Calculated properties

We ran PBE+D3(BJ) on trigonal ordered GaTe0.25Se0.25S0.5 (P3m1) (ε_biax = -2.4% in the (0001) plane) and found that its lattice strain Δd/d0 of the (0001) planes is 1.559 %.

We ran PBEsol on trigonal CdHgZnS3 (P3m1) (ε_biax = -2.4% in the (0001) plane) and found that its lattice strain Δd/d0 of the (0001) planes is 2.024 %.

We ran PBEsol on trigonal TiSi2NbC4 (P3m1) (ε_biax = -2.4% in the (0001) plane) and found that its lattice strain Δd/d0 of the (0001) planes is 1.353 %.

We ran PBEsol on Fe3In2 (R-3m) (+0.5% biaxial strain in the (0001) plane) and found that its lattice strain Δd/d0 of the (0001) planes is -0.223 %.

When CdCl2 (R-3m) (+4.5% biaxial strain in the (0001) plane) is calculated with PBE+D3(BJ), the lattice strain Δd/d0 of the (0001) planes is -4.677 %.

When trigonal Sc2GaN3 (P-3m1) (ε_biax = +1.2% in the (0001) plane) is calculated with r2SCAN, the lattice strain Δd/d0 of the (0001) planes is -0.518 %.

When rhombohedral MgBi2TiO6 (R3) (ε_biax = +1.6% in the (0001) plane) is calculated with LDA, the lattice strain Δd/d0 of the (0001) planes is -1.147 %.

When hexagonal TiSeTe (P-6m2) (ε_biax = +3% in the (0001) plane) is calculated with rev-vdW-DF2, the lattice strain Δd/d0 of the (0001) planes is -2.290 %.